Computed values

Crystal, Symmetry, Case, Method, Remark, Result
tetragonal ordered Mg0.5Zn0.5Te(110) slab, I-42d, film thickness 11.1 Å, HSE06, -, theoretical lowest direct bandgap 2.942 eV
tetragonal palladium rhodium sulfide (PdRh2S4), I41/amd, "neutral rhodium antisite on the sulfur site, 28 atoms per supercell, pure elements as reference", HSE06, doubtful: it includes the strain energy of another functional's geometry, E_form 3.2 eV
tetragonal potassium manganese telluride (KMnTe2), I-4m2, "(100)-oriented surface, film thickness 6.4 Å", vdW-DF-C09, doubtful: it includes the strain energy of another functional's geometry, surface energy σ 0.6 J/m^2
cubic Bi2Pd intermetallic, Pa-3, "tin incorporated on the bismuth sublattice, 1 of 16 replaced", r²SCAN, -, unit cell dimension a 6.758 Å; average nearest-neighbor distance at the 4-coordinate dopant site 2.800 Å; change in cell volume per atom -0.656 %
orthorhombic In3N2P, Cmc21, -, LDA, -, D(E) averaged from about 0.4 eV below to about 0.4 eV above EF 0.060 states/eV per atom
tetragonal calcium iridium aluminum silicide (CaIrAl4Si2), P4/mmm, "tantalum incorporated on the calcium sublattice, 1 of 4 replaced", rMS-RPBEl, doubtful: it includes the strain energy of another functional's geometry, ΔE_sub 4.1 eV
L12 TiPd3, -, "cadmium incorporated on the palladium sublattice, 1 of 24 replaced", PBEsol, -, ΔE_sub 1.6 eV
Sc3RhAl3Si2, P-62m, "(10-10) surface, 17.1 Å film", HSE06, -, D(E) averaged from about 0.2 eV below to about 0.2 eV above EF 0.266 states/eV per atom